{"formula": "YMnAs2", "sg": "P4/nmm, no. 129", "case": "(1 0 0) surface plane, 7.7 Å thick film", "xc": "RPBE", "net spin moment [Bohr magnetons per atom]": 0.57}
{"formula": "KNaMn2Fe2As4", "sg": "Cmm2", "xc": "DFT-LDA", "net spin moment [Bohr magnetons per atom]": 0.51}